Simulation summary

| Formula | Symmetry | System | Method | Remark | Result |
|---|---|---|---|---|---|
| Ge(110), with one H on each top Ge atom | - | etch step (*Ge)(*GeH)2GeCl + Cl(g) → (*GeH)2GeCl2 + *Ge• (Cl• breaking the Ge-Ge back bond), 1.36 nm² cell | r2SCAN+rVV10 | without the halogen atom's spin-orbit coupling | ZPVE correction to ΔE_rxn (product relative to separated reactants) 0.03 eV |
| amorphous TeO2 | - | reaction Te-O + NH3 → Te-NH2 + H-O of one molecule with one Te-O bond, at one 1.99 Å bond picked as typical, with the attacked Te bonded to 4 O, and the leaving O to 2 Te at an angle of 126° to the bond | r2SCAN+rVV10 | not checked against measurements; a learned potential made the glass | E(pre-reaction complex) − E(empty glass) − E(free molecule) -0.27 eV |
| bare (0001)-oriented cobalt surface | - | surface Co atom (bonded to 9 Co, and to Cl of the adsorbate; level with the adsorbate-free surface's top heavy atom; one of 8 alike) beside reacted InCl3 (split into In (on Co) and 3 × Cl (on Co)), coverage = 1.19/nm2 | PBEsol ΔSCF on r2SCAN+rVV10 geometries | its lab check passed, but had no case like this; its calibration, in a metal, may not carry over; other products may be lower; about the mean of a spin-split line | Co 2p3/2 binding energy (referenced to the Fermi level, calibrated to one measured line) 778.13 eV |
| amorphous In-Zn-O with In:Zn = 1:1 | - | O atom (neighbours Zn at 1.96 Å (which has 3 O), Zn at 1.98 Å (4 O), Zn at 2.17 Å (4 O), In at 2.18 Å (6 O); 2.78 Å from the defect) at interstitial H (charge -1; as H on metal; nearest metals Zn at 1.7 Å, In at 1.9 Å, Zn at 2.9 Å, Zn at 3.3 Å and Zn at 3.4 Å) | LAK ΔSCF on r2SCAN geometries | not checked against measurements; a learned potential made the glass; usually not the lowest form at this charge; includes a lasting rearrangement of the glass; without the cell's charged background, about 0.2 eV higher per unit of positive charge | O 1s binding energy relative to the average for oxygen in the defect-free film 0.35 eV |
| zinc-blende silicon carbide | - | point defect Fe_Si, 3C polytype, charge +2, spin 1, about Td symmetry, nucleus: Si with 4 C at 1.87 to 1.92 Å, 3.11 Å from the atom with the most spin, mean of 12 alike | HSE | may be spin-contaminated; the isotropic part lacks core polarization | ²⁹Si isotropic hyperfine coupling constant -14.1 MHz; axial spin-dipolar term b of the ²⁹Si A-tensor (A∥ = a_iso + 2b) -1.20 MHz |
| amorphous multicomponent oxide with In, Ga and Zn cations in a mole ratio of 10:1:1 | - | In atom (bonded to 4 O; to 5 O without the defect; 2.42 Å from the defect) at an O vacancy (charge 0; the missing O was bonded to 3 In and 1 Ga; nearest metals Ga at 1.7 Å, In at 1.9 Å, In at 2.4 Å, In at 2.9 Å and In at 3.5 Å) | r²SCAN | not checked against measurements; a learned potential made the glass; with the core hole its sign may differ | initial-state In 1s core-level binding energy shift relative to the In average in the defect-free film 0.36 eV; In 1s binding energy shift in the initial-state approximation, relative to the same atom without the defect 0.38 eV |
| polar orthorhombic (Pca21) Hf0.5Zr0.5O2 with Ca on 3.12% of the cation sites and Ta on 6.25% of the cation sites | - | stress-free, one quasi-random Zr15Hf14Ta2CaO64 cell, uniform polarization reversal through the tetragonal structure | r2SCAN+rVV10 | - | mean anion shift relative to the cation sublattice 0.575 Å; effective anion charge averaged over the switching path -1.96 e |
| (101)-oriented alpha-cristobalite SiO2 with a silanol number of 4.9 OH/nm2 (all single silanols) | - | reaction O-H* + WCl6 → O-WCl5* + HCl (first ligand exchange), cell area 1.63 nm² | r2SCAN+rVV10 | - | ZPE correction to the activation energy relative to the adsorbed state 0.00 eV; zero-point correction to ETS − E(separated reactants) 0.01 eV; ΔZPE of adsorption prior to reaction 0.01 eV; ZPE(separated products) − ZPE(separated reactants) -0.12 eV |
| wurtzite aluminum nitride | - | Mg_Al-Hf_Al pair, charge -1, spin 1/2, about Cs symmetry, nucleus: N with 3 Al at 1.87 to 1.89 Å and 1 Hf at 2.12 Å, 2.12 Å from the atom with the most spin | HSE | - | ¹⁴N NQCC 0.61 MHz; η_EFG 0.73; Voronoi atomic spin population ρ 0.051 electrons; spin-up minus spin-down s occupation in the atom's PAW sphere 0.002 electrons; spin-up minus spin-down p occupation in the atom's PAW sphere 0.009 electrons |
| Co(CO)4* → Co(CO)3* + CO* on CH3CH(CH2)CH3-precovered (2.2 nm⁻²) Al/Co-terminated CoAl(110) | - | supercell area of 0.91 nm² | r2SCAN+rVV10//rev-vdW-DF2 | the same calculation in rev-vdW-DF2 missed its lab check on clean surfaces' barriers; it may split as it lands; the slab's lower magnetic state isn't used | activation barrier relative to the adsorbed reactant 0.01 eV |
| Ru(0001) with no preadsorbed species | - | band of the antisymmetric N-C stretch of CH3 bonded to N (the highest in wavenumber of 3 such; one mode per cell) at the reacting site after the step Ti(NMe2)4 → Ti(NMe2)3* + NMe2*, 1.0 nm² surface cell | r2SCAN+rVV10 | the product may have lower forms | average length of the bonds undergoing the stretching vibration 1.444 Å; bond-parallel Cartesian force constant k∥ between the two bonded atoms 20.3 eV/Å² |
| Al3Ta(110) surface reaction AlCl3* → AlCl2* + Cl* (Al-terminated slab, 17.2 at./nm² of preadsorbed Al) | - | supercell area of 1.4 nm² | RPBE//rev-vdW-DF2 | the saddle has no imaginary mode on a rigid slab | activation barrier relative to the adsorbed reactant 0.26 eV; saddle-point energy with respect to the gaseous reactant -0.18 eV; ΔEa,app (covered − clean), with gas-phase reference states 0.83 eV |
| reduced-density amorphous InGaZnO4 (ρ = 5.53 g cm⁻³) | - | O atom (bonded to 4 In; 3.55 Å from the defect) at interstitial H (charge +1; as a hydroxyl; nearest metals Ga at 2.3 Å, Zn at 2.3 Å, Zn at 2.7 Å, Ga at 2.8 Å and In at 3.0 Å) | HSE06 on r2SCAN geometries | such values missed their lab check; a learned potential made the glass; the sign means little, as η is near 1 | electric quadrupole coupling constant C_Q of the O-17 nucleus -2.07 MHz |
| corundum (aluminum oxide) | - | point defect Tc_Al, spin state with total moment 2 μB for defect charge 0 and 1 μB for defect charge -1 | r²SCAN | - | configuration coordinate displacement ΔQ for the 0/-1 transition 0.99 amu^½ Å; maximum atomic displacement between charge states 0 and -1 0.08 Å |
| SiO2/Si3N4 interface | - | O atom (bonded to 2 Si at 1.64 to 1.65 Å with an angle of 115°; 4.7 Å from the defect's centre; 1.4 Å into the amorphous SiO2 from the interface) at an O vacancy (charge 0; 5.2 Å into the amorphous SiO2 from the interface) in a stack | PBEsol ΔSCF on HSE06 geometries | atoms' shifts narrowly missed their lab check; one small model of the interface | O 1s core-level shift relative to the same atom in the defect-free structure 0.02 eV; O 1s core-level shift in the initial-state approximation, with respect to the same atom in the absence of the defect 0.02 eV; O 1s chemical shift due to final-state effects, relative to the same atom in the defect-free system 0.00 eV |
| the intermediate in the aqueous cleavage of the Ti-N bond of TiF3-NHTi(OH)3 (a cluster model of the oxidised surface of a nitride of Ti) by HF2⁻ | - | 3 further explicit waters, etchant at 1 mol/L, a path on which the metal first binds the new group; at this point: with the bond whole and a new group other than water on the metal | B3LYP-D4/C-PCM | - | Ti–N distance to the leaving group 2.143 Å; length of the new Ti-O bond 2.055 Å; new bond–leaving group bond angle 89 degrees |
| shorted MIM capacitor with a wurtzite Al0.67Sc0.33N(0001) dielectric and Rh(111) electrodes | - | 8 cation planes thick, ordered alloy with zigzag chains of the rarer cation, fcc Rh strained to fit the film, abrupt single-domain model, polarized from bottom to top, with one N moved from the film's outermost layer into the electrode at the top interface, one per 83 Å², neutral cell, planes counted from the interface that the polarization points away from | r2SCAN+rVV10 | not checked against measurements | defect-induced band-edge shift in cation plane 1 (referenced to EF) -0.02 eV; defect-induced band-edge shift in cation plane 2 (referenced to EF) -0.07 eV; defect-induced band-edge shift in cation plane 3 (referenced to EF) -0.13 eV; defect-induced band-edge shift in cation plane 4 (referenced to EF) -0.20 eV; defect-induced band-edge shift in cation plane 5 (referenced to EF) -0.28 eV; defect-induced band-edge shift in cation plane 6 (referenced to EF) -0.31 eV |
| reaction MoCp(CO)2(NO)* → MoCp(CO)(NO)* + CO* on Mo(110) precovered with 4.6 NH per nm² | - | supercell area of 1.75 nm² | RPBE//rev-vdW-DF2 | - | saddle-point energy with respect to the gaseous reactant -2.13 eV; ΔEa,app (covered − clean), with gas-phase reference states 0.79 eV |
| STO | Pm-3m | cleavage along the (111) plane, cubic perovskite, asymmetric cleavage splitting one layer's atoms between the two halves, one face O-terminated, the other Sr+O-terminated | r2SCAN+rVV10 on r2SCAN geometries | not checked against measurements; in r2SCAN the structure is unstable, or nearly so, even before it's strained; this cut was chosen for its relaxed work, and a flat one may break fewer bonds | maximum traction under rigid separation (estimated at the r2SCAN peak-traction opening) 36.7 GPa |
| isolated Mn adatom at the B-type step (triangular microfacet) on Au(111) | - | - | GGA-PBEsol | the same calculation in r2SCAN+rVV10 missed its lab check on metal adatoms; the adatom is metastable, as it's lower once it enters or rearranges the surface | adsorption energy at the base of the step, with respect to an isolated atom (negative means binding) -3.914 eV |
| Th diffusion along the Σ11 symmetric tilt grain boundary of fcc Ir with boundary plane (113) and tilt axis [1-10] | - | - | r²SCAN | this method missed its lab check | Em of the substitutional Th–Ir vacancy pair along [1-10] 4.42 eV; Em of the substitutional Th–Ir vacancy pair along [33-2] 4.87 eV |
| reactant complex of the gas-phase abstraction Cu(acac)2 + NH2 → Cu(CH3C(O)CHC(CH2)O)(acac) + NH3 | - | triplet; acac: acetylacetonate | ωB97M-V//ωB97X-D3(BJ) | not checked against measurements | enthalpy change from the free reactants at 298 K -16.8 kJ/mol |
| Al3Ni2 | P-3m1 | point defect Mo_Al, lowest-energy inequivalent site, rich limits bounded by the elemental phases or spontaneous vacancy formation, competing compounds not considered | RPBE on r2SCAN geometries | not checked against measurements | Mo impurity formation energy in the Ni-rich limit, referenced to bulk Mo 1.26 eV; Mo impurity formation energy in the Al-rich limit, referenced to bulk Mo 2.25 eV |
| N2 adsorbed on Rh(111) precovered with 3.0 CH2CHCH2 per nm² | - | 1.01 nm² cell | rev-vdW-DF2 | this method missed its lab check on clean surfaces | adsorption energy, with more negative values meaning stronger binding -0.59 eV; coverage-induced change in adsorption energy from the clean surface (positive if weaker) 0.05 eV |
| W(NtBu)2(NMe2)2 adsorbed on bare β-Si3N4(0001) | - | not dissociated, surface concentration 0.67E14 cm-2 | r2SCAN+rVV10 | partly dissociated, with a bond stretched by over 18%; the surface is metastable, as it has a lower form | substrate deformation energy E_def,sub 2.89 eV; adsorbate preparation energy 7.08 eV; interaction energy of the deformed adsorbate and surface -15.71 eV; ΔEc,nl on adsorption (nonlocal dispersion term) -1.32 eV |
| Mg at the coincidence heterointerface of Rh(111) on Si-terminated 3C-SiC(111) | - | ground-state solute site, one solute per 0.75 nm² of interface, lattice-matched at 4:3 surface cells with a 30° twist, SiC strained by 0.7% and 0.7% | r²SCAN | an idealized interface, with no sites tried inside the SiC | distance between the magnesium solute and its closest carbon neighbor 2.64 Å; distance between the magnesium solute and its closest rhodium neighbor 2.65 Å; distance between the magnesium solute and its closest silicon neighbor 2.82 Å; QTAIM charge of the Mg solute 1.62 e; V_Vor(Mg solute) 14.3 Å^3 |
| outward diffusion of H at the TiN(100) surface | - | 1.4 × 10¹⁴ H atoms/cm², migration from the most favorable site 2.15–4.3 Å deep to the most favorable one no deeper than 2.15 Å | BEEF-vdW on rescaled rev-vdW-DF2 geometries | not checked against measurements | effective barrier for the overall process, ZPE not included 0.64 eV |
| Si(OH)3–SbH2 cluster model of Sb-doped silicon with its Si–Sb bond cleaved by HF2⁻ in aqueous solution | - | extra explicit waters: 3, etchant: 1 M, mechanism: associative | ωB97M-V/C-PCM//B3LYP-D4 | this method missed its lab check; the change with temperature is unreliable | log10 of the reaction rate per bond in 1/s from the Eyring equation at 80 °C with 1 M etchant 3.6 |
| ordered Hf0.5Zr0.5O2 | Pc | Si_Hf-Mg_Hf pair, polar orthorhombic phase, Hf and Zr in alternate (001) planes, charge -2, C1 symmetry, local vibrational mode: the 2nd highest of 3 | r²SCAN | its lab check passed, but had no case like this | ²⁸Si→³⁰Si isotope shift of the harmonic frequency for the defect's Si atom -10.3 1/cm; harmonic isotopic shift on replacing ¹⁶O with ¹⁸O at a site 1.64 Å from the defect's Si -16.2 1/cm |
| gas-phase dissociative attachment (e + WCl5(NH2) → NH2 + WCl5⁻) | - | - | CCSD(T)//ωB97X-D3(BJ) | not checked against measurements; some of this molecule's thresholds have a large triples correction | 0 K thermochemical limit for the reaction -1.11 eV |
| initially bare hexagonal La2O3(0001), after adsorbing 7.5 HCl per nm² | - | 1.20 nm² cell | r2SCAN+rVV10 | a rebuilt layer, which a real surface needn't reach; from a provisional projection | mean ICOHP in the unmodified structure for the back bonds to La that remain intact when surface O binds 1 added H and is lifted -4.56 eV; mean ICOHP per surviving O–La back bond on the modified surface (lifted surface O bonded to 1 of the added H atoms) -2.78 eV |
| gaseous ZnC7H14O in the saturated vapor over solid Zn4(C5H9O)4(Et)4 (C5H9O has SMILES [O-]CC1CCC1) | - | crystal of discrete molecules packed in I41/a, 2 f.u. in the primitive cell | rev-vdW-DF2 | this method missed its lab check on differences between like compounds; melting and decomposition are ignored; this method overstates metal-organics' vapor pressures, on average over tenfold; this functional's sublimation energies depend on the pseudopotentials | molar fraction at a saturation vapour pressure of 1 Torr 0.37 |